Calculations on HTB-FeF3 (space group Cmcm) (T/K = 300) with r2SCAN+U yield a 50% thermal conductivity accumulation frequency of 79 cm-1 and a 90% thermal conductivity accumulation frequency of 347 cm-1.